First-principles data

| Formula | Case | Functional | Remark | Result |
|---|---|---|---|---|
| a-HfO$_2$ slab with 6.7 surface OH per nm² | reaction Ru(tmm)(CO)3 → Ru(tmm)(CO)2* + CO (Ru(tmm)(CO)3 = tricarbonyl(trimethylenemethane)ruthenium) at a full inhibitor layer of trimethoxy(propyl)silane (bound by Si(nPr)(OMe)3 + H* → SiC5H13O2* + CH4O; 2.5 per nm²), less one molecule per cell,, 1.19 nm² periodic slab model | optB88-vdW//r²SCAN+rVV10 | not checked against measurements; one patch of a glass that a learned potential made | transition-state energy (relative to the separated reactants) 1.13 eV; activation barrier (from the adsorbed state) 2.03 eV; shift of the transition-state energy by the inhibitor (inhibited less uninhibited surface, each at its best site) 0.56 eV; reaction energy (from the separated reactants to the adsorbed products) 0.91 eV; reaction energy (from the separated reactants to the separated products) 1.08 eV |
| amorphous Si3N4 with 4.3 NH2 and 4.3 NH per nm² | reaction N-H* + HfCl4 → N-HfCl3* + HCl at a full inhibitor layer of trichloro(propyl)silane (bound by Si(nPr)Cl3 + H* → SiC3H7Cl2* + HCl; 2.6 per nm²), less one molecule per cell,, 1.16 nm² cell | rev-vdW-DF2//r²SCAN+rVV10 | not checked against measurements; an unconfirmed saddle; its edge-sharing tetrahedra may be unusually reactive; one patch of a glass that a learned potential made; the slab has a lower form | transition-state energy (relative to the separated reactants) 1.19 eV; activation barrier (from the adsorbed state) 1.62 eV; shift of the transition-state energy by the inhibitor (inhibited less uninhibited surface, each at its best site) 2.25 eV |
| SiO$_2$ (amorphous, dried, strained exposed Si, 1.4 free OH/nm²) | reaction MoCl5 → MoCl4* + Cl* at a full inhibitor layer of butanethiol (bound by BuSH → C4H9S* + H*; 0.7 per nm²), 1.45 nm² periodic slab model | HSE06-D3(BJ)//r²SCAN+rVV10 | not checked against measurements; one patch of a glass that a learned potential made; the slab has a lower form | transition-state energy (relative to the separated reactants) -0.01 eV; activation barrier (from the adsorbed state) 1.04 eV; reaction energy (from the separated reactants to the adsorbed products) -1.54 eV |
| Ru (0001), bare | reaction [C4H7O]* + Ru(EtCp)(dmpd) → dmpd* + [C4H7O]Ru(EtCp)* (Ru(EtCp)(dmpd) = (2,4-dimethylpentadienyl)(ethylcyclopentadienyl)ruthenium) at a full inhibitor layer of butanal (bound by butanal → C4H7O* + ½ H2; 3.8 per nm²), 1.57 nm² periodic slab model | rev-vdW-DF2//r²SCAN+rVV10 | not checked against measurements; from a constrained structure, not a true saddle | transition-state energy (relative to the separated reactants) 4.82 eV; activation barrier (from the adsorbed state) 5.43 eV |
| W (110), bare | reaction Hf(NMe2)4 → C8H23HfN4* + H* (by C-H scission; Hf(NMe2)4 = tetrakis(dimethylamido)hafnium) at a full inhibitor layer of butylphosphonic acid (bound by BuPO3H2 → PC4H10O3* + ½ H2; 5.4 per nm²), less one molecule per cell,, 1.48 nm² periodic slab model | rev-vdW-DF2//r²SCAN+rVV10 | not checked against measurements; from a constrained structure, not a true saddle; the reference layer relaxed to a lower form | transition-state energy (relative to the separated reactants) 4.02 eV; activation barrier (from the adsorbed state) 4.63 eV; shift of the transition-state energy by the inhibitor (inhibited less uninhibited surface, each at its best site) 7.06 eV |
| a-Al$_2$O$_3$ slab with 7.2 surface OH per nm² | reaction O-H* + HfCp2Me2 → O-Hf(C5H5)2Me* + CH4 (HfCp2Me2 = bis(cyclopentadienyl)dimethylhafnium), 1.11 nm² periodic slab model | optB88-vdW//r²SCAN+rVV10 | r2SCAN+rVV10 missed its lab check on barriers; one patch of a glass that a learned potential made; the slab has a lower form | transition-state energy (relative to the separated reactants) -0.86 eV |
| bare Cu(111) | reaction HfCp(NMe2)3 → C11H22HfN3* + H* (by C-H scission; HfCp(NMe2)3 = (cyclopentadienyl)tris(dimethylamido)hafnium) at a full inhibitor layer of ethanol (bound by EtOH → C2H5O* + ½ H2; 4.7 per nm²), less one molecule per cell,, 1.48 nm² cell | optB88-vdW//r²SCAN+rVV10 | not checked against measurements; the inhibitors move aside, over an unknown barrier | transition-state energy (relative to the separated reactants) 0.33 eV; activation barrier (from the adsorbed state) 1.36 eV; shift of the transition-state energy by the inhibitor (inhibited less uninhibited surface, each at its best site) 0.86 eV; reaction energy (from the separated reactants to the adsorbed products) 0.11 eV |
| amorphous LaAlO3 | reaction La-O + NH3 → La-NH2 + H-O of one molecule with one La-O bond, at one 2.33 Å bond picked as typical, with the attacked La bonded to 7 O, and the leaving O to 1 Al and 2 La at angles of 98° and 131° to the bond | rev-vdW-DF2 on r²SCAN+rVV10 geometries | barely checked against measurements; a learned potential made the glass; other bonds change too; probably about 0.2 eV too low, to judge by coupled cluster on molecules; the search is unsure in glasses with a metal | transition-state energy (relative to the free gas and the empty glass) 1.82 eV; activation barrier (from the molecule's lowest state beside the bond) 0.27 eV |